{"compound": "Ge diffusion along the Σ5 (210)[001] symmetric tilt grain boundary in fcc Al", "method": "r²SCAN", "remark": "this method missed its lab check", "energy of substitutional Ge above the most favourable Ge configuration there [eV]": 0.00, "energy of the Ge–vacancy complex on Al sites above the most stable Ge configuration there [eV]": 0.42, "relative energy of the Ge interstitial or interstitialcy, referenced to the most stable Ge state there [eV]": 0.26}